Calculated properties

[r²SCAN] In2PbICl5 in P1: conduction-band effective mass = 1.26 m0
[HSE] MgLaCuP2 in P3m1: conduction-band effective mass = 0.50 m0
[TASK] ScGaAl2N4 in Cm: conduction-band effective mass = 0.32 m0
[r²SCAN] monoclinic ClF₂Li in C2/m: conduction-band effective mass = 1.18 m0